[PBEsol ΔSCF on r2SCAN+rVV10 geometries] Ru(0001) with one fcc-bound H atom per top-layer Ru atom, surface Ru atom (bonded to 2 H and 9 Ru, and to C of the adsorbate; 0.2 Å above the adsorbate-free surface's top heavy atom) beside reacted hexafluorobutadiene (turned into C4HF6 (with H from the slab, on Ru)), areal coverage of 0.99 per square nanometer (remark: its lab check passed, but had no case like this; other products may be lower): Fermi-referenced Ru 3d5/2 XPS binding energy calibrated to a single measured peak = 279.85 eV, ΔBE(Ru 3d5/2) vs. the substrate peak = -0.14 eV
[PBEsol ΔSCF on r2SCAN+rVV10 geometries] bare RuAl(110), surface Ru atom (bonded to 6 Al and 4 Ru, and to F of the adsorbate; level with the adsorbate-free surface's top heavy atom) beside reacted CF (split into C (on Al and Ru) and F (on Al and Ru)), coverage 1.00 per nm² (remark: its lab check passed, but had no case like this; its calibration, in a metal, may not carry over; other products may be lower): Fermi-referenced Ru 3d5/2 XPS binding energy calibrated to a single measured peak = 278.55 eV